LaYGeN2O2 in No. 156; WC; volume 16.7 Å3/atom
In3Ga4Sb3As4 in No. 160; r²SCAN; volume 27.8 Å3/atom